First-principles data

## isolated V atom on a single MoS2 layer
r2SCAN+rVV10 results
d_min(adatom–S) at the saddle point of the lowest-energy hopping path: 2.30 Å
transition-state height above the clean surface's topmost atom, for the lowest-barrier hop: 1.57 Å
Bader charge at the saddle point of the lowest-barrier hop: 0.85 e
adatom spin moment magnitude (Hirshfeld) at the lowest-barrier hopping saddle point: 3.55 μB

## (010) β-Ga2O3 hydroxylated to 5.8 bridging and 5.8 terminal OH/nm², surface O atom (bonded to 2 Ga, and to Hf of the adsorbate; 1.7 Å below the adsorbate-free surface's top heavy atom) beside the adsorbed product of the step O-H* + Hf(NMe2)4 → O-Hf(NMe2)3* + HNMe2, areal coverage of 0.73 per square nanometer
r2SCAN+rVV10 results
remark: the product may have lower forms
minimum O–Ga bond length: 1.82 Å
largest bonded O–Ga distance: 1.97 Å
d(O–Hf_ads): 2.16 Å

## 10-cation-layer rutile (P42/mnm) TiO2(001) slab in vacuum, 2×2 slab, coverage of 4 NH3 per 84 Å² on each face
r2SCAN+rVV10 results
remark: not checked against measurements
mean cation q_Bader (cation layer 1 from the surface, two-face average): 2.25 e
mean cation q_Bader (cation layer 2 from the surface, two-face average): 2.33 e
mean cation q_Bader (cation layer 3 from the surface, two-face average): 2.34 e
mean cation q_Bader (cation layer 4 from the surface, two-face average): 2.35 e
mean cation q_Bader (cation layer 5 from the surface, two-face average): 2.35 e

## the reaction CHOH* → CH* + OH* on Co(0001)
RPBE//rev-vdW-DF2 results
ETS − EIS, with the adsorbed reactant as initial state: 0.65 eV

## bare AlN(10-10), etch step F2(g) → F (on 1 Al) + F (on 1 N) (F2 breaking its F-F bond), 0.93 nm² cell
rev-vdW-DF2//r2SCAN+rVV10 results
remark: not checked against measurements
ΔE (separated reactants → product): -5.99 eV

## NH2/NH-terminated β-Si3N4(0001) with 6.0 NH2 nm⁻² and 6.0 NH nm⁻², O atom (in C13H17HfO; bonded to C and Hf; accepting an H bond from N) of the adsorbed product of the step N-H* + Hf(MeCp)2Me(OMe) → N-Hf(MeCp)2(OMe)* + CH4, areal coverage of 0.67 per square nanometer
r2SCAN+rVV10 results
remark: the product may have lower forms
O–C bond length: 1.40 Å
O–Hf bond length: 1.96 Å
H···A hydrogen-bond length (accepted from N): 2.22 Å
vertical distance above the highest heavy atom of the adsorbate-free surface: 2.2 Å

## the gas-phase dissociation SnEt3Cl⁻ → SnEt3 + Cl⁻
ωB97M-V//ωB97X-D3(BJ) results
remark: not checked against measurements
ΔE of dissociation at 0 K: 0.91 eV

## MeCHO adsorbed on diamond(100)-(2×1), with one H on each dimer atom, coverage 0.99 per nm², intact
rev-vdW-DF2//r2SCAN+rVV10 results
remark: not checked against measurements
adsorbate binding energy Eb (more negative = stronger binding): -0.21 eV

## [Cr(NH3)4(H2O)2]³⁺ + NH3 ⇌ [Cr(NH3)5(H2O)]³⁺ + H2O in water
PBE0-D3(BJ)/SMD//B3LYP-D4 with no outer waters results
remark: the same calculation in ωB97M-V/SMD missed its lab check; the method's mean absolute error on like measurements is 8.8 log units
log10 of the stability constant at 25 °C: 6.6

## amorphous form of InGaZnO4, 11 non-hydroxyl O atoms (those within 4 Å of the defect) at interstitial H (charge -1; as a hydroxyl; nearest metals Ga at 2.2 Å, Zn at 2.4 Å, Ga at 2.4 Å, In at 2.9 Å and Ga at 3.0 Å)
r2SCAN meta-GGA results
remark: not checked against measurements; a learned potential made the glass; metals trap two of the electrons, and in HSE06 such forms are almost never as stable as charge +1; includes a lasting rearrangement of the glass; without the cell's charged background, about 0.2 eV higher per unit of positive charge
average O 1s XPS binding-energy shift (initial-state approximation, referenced to the same atoms without the defect): -0.11 eV

## gas-phase reaction Sn(EtCp)2 → Sn(EtCp) + EtCp
ωB97M-V//PBE0-D3(BJ) results
remark: not checked against measurements
bond dissociation energy at 298 K (as an enthalpy): 261.1 kJ mol⁻¹
ΔG (298 K, 1 bar): 200 kJ mol⁻¹
ΔG (500 K, 1 bar): 156 kJ mol⁻¹
ΔG (700 K, 1 bar): 113 kJ mol⁻¹

## amorphous HfO2 with 6.7 OH per nm², (3-aminopropyl)triethoxysilane adsorbed, 1.19 nm² cell
transition-state theory on ωB97M-V//r2SCAN+rVV10 results
remark: not checked against measurements; one patch of a glass that a learned potential made
activation energy for molecular desorption from the Arrhenius equation at 250 °C: 2.05 eV
base-10 logarithm of the rate constant for desorption of the intact molecule in s⁻¹ at 150 °C: -3.3
base-10 logarithm of the rate constant for desorption of the intact molecule in s⁻¹ at 250 °C: 1.4
base-10 logarithm of the rate constant for desorption of the intact molecule in s⁻¹ at 350 °C: 4.6
base-10 logarithm of the rate constant for desorption of the intact molecule in s⁻¹ at 450 °C: 6.8

## bare W(110), C atom (in C8H10O2Ru; bonded to 2 H, C and Ru; one of 2 alike) of reacted tricarbonyl(2,3-dimethylbutadiene)ruthenium (split into C8H10O2Ru (on W) and CO (on W)), coverage 0.88 per nm²
r2SCAN on r2SCAN+rVV10 geometries results
remark: other products may be lower; a charge-transfer final state, so the main line may lie higher
Bader charge on C in the core-hole state, including the charge of the hole: -1.20 e
screening electrons gained by the adsorbate with the core hole (Bader count, which overstates charge transfer): 0.88

## In-Ga-Zn oxide (amorphous, 4:2:3 metal atomic ratio), Ga atom (bonded to 5 O; 3.43 Å from the defect) at an O vacancy holding one H (charge +1; as H on metal; the missing O was bonded to 3 In and 1 Zn; nearest metals In at 2.1 Å, In at 2.3 Å, Zn at 2.3 Å, In at 2.4 Å and Zn at 3.2 Å)
r2SCAN meta-GGA results
remark: such values missed their lab check; a learned potential made the glass
C_Q(⁷¹Ga): 12.3 MHz
quadrupole asymmetry parameter η: 0.51

## a-SiO2 with OH:Si = 1:6 (Si36O75H6 cell), reaction Si-O + H2O → Si-OH + H-O of one molecule with one Si-O bond, a single typical 1.62 Å bond between the attacked Si (bound to 4 O) and the leaving O (bound to 2 Si, bond angle 142°)
transition-state theory on r2SCAN+rVV10 results
remark: not checked against measurements; the glass is a bond-switching model; may be several orders of magnitude too high; no tunnelling or back reaction
log10 of the first-order rate constant in s⁻¹ at 25 °C for a molecule adjacent to the bond: -17.9
log10(r/s⁻¹) for the per-bond rate r at 25 °C and an equilibrium gas pressure of 1 bar: -17.9

## free-standing monolayer h-BN with a single N vacancy, in a periodic sheet of 71 atoms
r2SCAN+rVV10 results
theoretical gap between the filled and empty levels at Γ: 1.53 eV

## amorphous SiO2 with 4.1 OH per nm², reaction O-H* + Ru(EtCp)2 → O-Ru(EtCp)* + EtCpH (Ru(EtCp)2 = bis(ethylcyclopentadienyl)ruthenium) at a full inhibitor layer of benzotriazole (bound by benzotriazole + OH* → C6H4N3* + H2O; 2.1 per nm²), 1.45 nm² cell, gas at 10 Pa
transition-state theory on optB88-vdW//r2SCAN+rVV10 results
remark: not checked against measurements; an unconfirmed saddle; one patch of a glass that a learned potential made; the separated products may be too high; the slab has a lower form; with estimated vibrations
log₁₀ of the net reaction rate per surface site (s⁻¹) at 150 °C, side reactions ignored: -16.6
log₁₀ of the net reaction rate per surface site (s⁻¹) at 250 °C, side reactions ignored: -13.5
log₁₀ of the net reaction rate per surface site (s⁻¹) at 350 °C, side reactions ignored: -11.8

## Si, Mn_i, charge-state-specific ground-state geometry
HSE06 hybrid DFT results
remark: a charge isn't stable at this strain
formation energy shift for q = 0 under +2% in-plane biaxial strain on (001), energetically preferred orientation: -109 meV

## one Ga atom on free-standing monolayer h-BN with a four-atom hole (one N and its three neighbours) whose 6 rim atoms are replaced by O, where it lands, in a periodic sheet of 68 atoms
r2SCAN+rVV10 results
highest occupied level relative to vacuum on the atom side: -2.57 eV
LUMO energy referenced to vacuum at the atom-bearing face: -1.73 eV

## the reactant complex of the gas-phase protolysis SnCl2 + N2H4 → Sn(NH2NH)Cl + HCl, singlet
ωB97X-D3(BJ) results
entropy with respect to the infinitely separated reactants (298 K, 1 bar): -152.7 J/(mol K)
Hirshfeld partial charge summed over the first reactant's atoms: -0.24 e

## pyridine adsorbed on fluorinated monoclinic ZrO2(-111), with 18.0 F per nm², molecular adsorption, coverage 0.75 nm⁻²
r2SCAN+rVV10 results
remark: the surface is metastable, as it has a lower form; a bond of the surface opens
d_min(N_ads-Zr_surf): 2.43 Å

## pre-reaction complex of the gas-phase reaction HfI4 + Si(NH2)(OSiH3)3 → Hf(NH2)I3 + SiI(OSiH3)3, singlet; second reactant: a molecular model of an amino group on oxide; surface modeled: silicon oxynitride
ωB97M-V//ωB97X-D3(BJ) results
remark: not checked against measurements
H(298 K) − ΣH(free reactants, 298 K): -128.3 kJ mol⁻¹

## model native oxide of Mo: a-MoO3, 4.1 OH nm⁻², reaction hexyne → C6H9* + H* (by C-H scission; hexyne = 3-hexyne), A = 1.46 nm² per cell
r2SCAN+rVV10 results
remark: not checked against measurements; one patch of a glass that a learned potential made
E(adsorbed products) − E(separated reactants): -0.97 eV

## rutile TiO2 with 2 Al for Ti and 1 O vacancy in 8 formula units, lowest arrangement found, (101) film clamped to the lattice of IrO2, space group P1, the ideal rutile cell's axes, single domain at 0 K and fixed strain
DFT-LDA results
remark: the same calculation in r2SCAN+rVV10 missed its lab check; r2SCAN+rVV10 missed a lab check of how strain shifts anatase's soft mode; undoped rutile TiO2 comes out much too soft
out-of-plane ΔP at 1 MV/cm (softer polarity): 5.26 μC/cm2
stored energy density at an out-of-plane field of 1 MV/cm in the softer direction: 2.61 J/cm³

## excess Zn atom in non-crystalline MgAl2O4, charge state +2, averaged over cells
r2SCAN+rVV10 on r2SCAN geometries results
remark: not checked against measurements; a learned potential made the glass; a lower path may be missing
barrier to diffuse 10 Å from its lowest-energy site: 2.01 eV

## CH2 adsorbed on the Al-terminated Al3Ti(110) surface
RPBE//rev-vdW-DF2 results
remark: the same calculation in rev-vdW-DF2 missed its lab check
E_f (vs. CH4(g), H2(g)): 1.25 eV

## gas-phase reaction SiMe(OMe)3 → Si(OMe)3 + Me
CCSD(T)//PBE0-D3(BJ) results
bond dissociation energy at 298 K (as an enthalpy): 406.0 kJ mol⁻¹

## atomic O on the Pd(100) surface, 1.6 O atoms/nm², most stable site
rev-vdW-DF2 results
maximum relaxation distance of any host atom: 0.07 Å
host-lattice distortion energy E_dist: 0.06 eV

## gas-phase reaction SiCl(CH3)3 + cyclo[NHSiH2NHSiH2] → Si(CH3)3(NHSiH2NHSiH2Cl), second reactant: a molecular model of a silazane ring of two Si; surface modeled: silicon nitride
ωB97X-D3(BJ) results
d(Si-Cl) for the reacting bond of reactant 1: 2.08 Å
Mayer's bond order for the reacting silicon-chlorine bond in the first-listed reactant: 1.09
Si partial charge in the first reactant (Hirshfeld scheme): 0.39 e

## Σ9 (221)[1-10] symmetric tilt grain boundary in bcc Ta
RPBE results
remark: the same calculation in r2SCAN missed its lab check; may depend on the cell's size
grain boundary energy: 1.226 J/m2

## amorphous In-Ga-Zn oxide (In:Ga:Zn = 3:1:2), O atom (bonded to 3 In and 1 Zn; 3.48 Å from the defect) at interstitial H (charge -1; as a hydroxyl; nearest metals Ga at 2.3 Å, In at 2.7 Å, In at 2.7 Å, Zn at 3.1 Å and In at 3.2 Å)
r2SCAN meta-GGA results
remark: such values missed their lab check; a learned potential made the glass; metals trap two of the electrons, and in HSE06 such forms are almost never as stable as charge +1; includes a lasting rearrangement of the glass; the sign means little, as η is near 1
oxygen-17 quadrupolar coupling C_Q: 2.12 MHz
quadrupole asymmetry parameter η: 0.90

## the aqueous reaction HF + SiF3(OSiF3) → SiF4 + SiF3(OH), undissociated molecules at 1 mol/L in pure water, no explicit solvent
LC-ωPBE-D3(BJ)/SMD//B3LYP-D4 results
remark: checked against only a few measurements; the continuum hydrates HF too weakly
ΔG at 25 °C: -23.5 kJ mol⁻¹